When a (001) slab of Ba₅Sb₄ [No. 64] (18.0 Å thick) is calculated with sX-LDA, the theoretical smallest direct gap is 0.779 eV.
When a sheet of PtSe2 [R-3m] (1 layer) is calculated with HSE06+D3, the theoretical smallest direct gap is 2.279 eV.
We ran HISS on InGa₅Se₅S [No. 8] and found that its theoretical smallest direct gap is 2.230 eV and its hole mass (harmonic mean over directions) is 0.384 m_e.
We ran DFT (r2SCAN) on a (001) thin film of KMnO₄ (thickness: approx. 11 Å) and found that its theoretical smallest direct gap is 2.251 eV.